According to optB88-vdW, a sheet of WMoSSe3 (P2/m) (1 layer) has a calculated band gap of 1.6 eV.
At the HISS level, a (100) slab of Hf₂Mg₃N₆Ti (slab thickness of about 13 Å, indexed in the ordered cell, Mg atoms nearest the surface replaced with Ca) shows a calculated band gap of 2.3 eV.
At the HISS+SOC level, AgS₄SrTa (P2₁/m, no. 11) shows a calculated band gap of 3.3 eV.
According to HISS, Pt₂S₂Se₄Ta (Cm, no. 8) has a calculated band gap of 0.0 eV.